NpCu₂Ge₂(100) surface (I4/mmm, No. 139), film thickness 8.0 Å
functional: LDA
DOS near EF (about ±0.2 eV): 2.233 states/eV per atom
spin polarization ratio near the Fermi energy: 83.37 %
maximum local spin moment: 3.872 μ_B

AgCuNiSn(010) surface (Ama2, No. 40), film thickness 4.5 Å
functional: PBEsol
DOS near EF (about ±0.2 eV): 0.507 states/eV per atom

LaPt₂Ge(100) surface (Pnma, No. 62), film thickness 3.8 Å
functional: PBEsol
remark: doubtful
DOS near EF (about ±0.2 eV): 0.580 states/eV per atom

Sc2AuGa3 (P3m1), (11-20) surface, 4.3 Å film
functional: r2SCAN+SOC
remark: doubtful
DOS near EF (about ±0.2 eV): 0.729 states/eV per atom